Calculated properties

With DFT-r2SCAN, we obtain for Zr4V3CrGe4 (C2/m, monoclinic) (remark: doubtful: the cell and its end members may not have kept one structure) a mixing energy relative to ZrVGe and ZrCrGe in the I4/mmm structure of -12.52 meV/atom.